crystal, symmetry, case, method, remark, highest phonon wavenumber at q = 0 (without LO–TO splitting) [cm^-1]
AsGa4PSb2, "R3m, rhombohedral", at p = 6 GPa, DFT-r2SCAN, without LO-TO splitting, 384
Cs3FH2, "Immm, orthorhombic", at p = 1.5 GPa, DFT-HSE06, without LO-TO splitting, 669
GeScY, "P4/nmm, tetragonal", -, DFT-HSE06, without LO-TO splitting, 272
Co2P2Zr, "P-3m1, trigonal", -, DFT-PBEsol, without LO-TO splitting, 417
CoRuY4, "I422, tetragonal", -, DFT-PBEsol, without LO-TO splitting, 183
Al2As3In3Sb2, "R3m, rhombohedral", +1% uniaxial strain parallel to [1-100], PET-MAD-S 1.6 (machine-learned potential), without LO-TO splitting, 356
Ni2In-type AlZr2, -, -, DFT-r2SCAN, without LO-TO splitting, 302
Zr2InAl, P4/mmm, -0.5% biaxial strain in the (100) plane, PET-MAD-S 1.6 (machine-learned potential), without LO-TO splitting, 310
AsGePZn, "R3m, rhombohedral", at p = 1 GPa, PET-OMat-S (machine-learned potential), without LO-TO splitting, 362
B19 AuTi, "Pmma, orthorhombic", -, DFT-r2SCAN, without LO-TO splitting, 210
monoclinic Cu2GeS3, Cc, -1.5% biaxial strain in the (001) plane, DFT-PBEsol, without LO-TO splitting, 402
AlHf2Si2, "Immm, orthorhombic", -, DFT-PBEsol, without LO-TO splitting, 453
LaLuCu2O2S2, P4mm, -, MACE-MPA-0+D3(BJ) (machine-learned potential), without LO-TO splitting, 490
BeTe4Zn3, "P-43m, cubic", "under biaxial strain of +3% in the (001) plane, other dimensions fixed", DFT-r2SCAN, without LO-TO splitting, 370
Cl2INa, "P63/mmc, hexagonal", -, MACE-MPA-0 (machine-learned potential), without LO-TO splitting, 327
scandium digermanide (ScGe2), "Cmcm, orthorhombic", -, PET-OMat-S (machine-learned potential), without LO-TO splitting, 260